{"compound": "YPtGe₂", "space_group": "Cmcm", "method": "r²SCAN", "ε_2^inter(0.5 eV)": 50, "ε_2^inter(0.75 eV)": 46, "ε_2^inter(1 eV)": 39, "ε_2^inter(1.25 eV)": 26, "ε_2^inter(1.5 eV)": 19, "ε_2^inter(2 eV)": 15}
{"compound": "Sr₂NiRh₂", "space_group": "Cmce", "method": "r²SCAN", "Bader partial charge averaged over Sr sites [e]": 1.27, "Bader partial charge averaged over Ni sites [e]": -0.43, "Bader partial charge averaged over Rh sites [e]": -1.06}